DFT results

CdTl2I2Cl2 (space group I4/mmm, tetragonal) | r²SCAN+rVV10 | density-of-states mass of conduction electrons: 0.35 m0 | conduction band effective density of states Nc at 300 K: 5.1e+18 per cm³ | energy of the next conduction band above the lowest one: 1.81 eV | effective hole mass: 1.4 m0 | DOS effective mass m*_DOS (holes): 4.9 m0 | valence band effective density of states Nv at 300 K: 2.7e+20 per cm³